DFT results

cyclo[CH(SiH3)CHCHCHCH]* → C5H5* + SiH3* on the Si-terminated PtSi(011) surface (b < a < c)
functional: optB88-vdW//rev-vdW-DF2
remark: not checked against measurements
ΔE_r (each adsorbed species calculated separately): -0.02 eV

rutile-phase TiO2, (100) film strained 50% of the way to the lattice of IrO2, space group P42nm, the ideal rutile cell's axes, single domain at 0 K and fixed strain
functional: LDA
remark: the same calculation in r2SCAN+rVV10 missed its lab check; functionals give different space groups; the cell is polar, so this may be a frozen ferroelectric's response; undoped rutile TiO2 comes out much too soft
mean static relative permittivity: 173
total (electronic + ionic) out-of-plane dielectric constant: 165
ε_s along a: 165
static dielectric tensor component ε_bb: 161
static relative permittivity along the c axis: 192

the reaction SiI3N(C(CH3)(NCH3))(CH3)* → SiI2N(C(CH3)(NCH3))(CH3)* + I* on Ru/Si-terminated CsCl-type RuSi(110)
functional: harmonic transition-state theory on r2SCAN+rVV10//rev-vdW-DF2
remark: the same calculation in rev-vdW-DF2 missed its lab check on barriers
log10 of the backward rate constant in site⁻¹ s⁻¹ at 300 °C and unit coverages: -9.3
log10 of the probability of reaction per surface impingement from the gas at 300 °C: 0.0

interstitial O in a TiN(001)/m-ZrO2(010)/TiN(001) stack with an excess of 5.5 O per nm², 9.2×10¹³ defects/cm² in monoclinic ZrO2, 4.3 Å from the electrode's outermost atomic layer at interface 1
functional: LAK
remark: one site in one model; the defect moves or rebonds away from this site; includes a wider rearrangement of the stack; only its sign was checked against measurements
change in the barrier to electrons at the gate electrode (positive when the effective work function goes up): 0.14 eV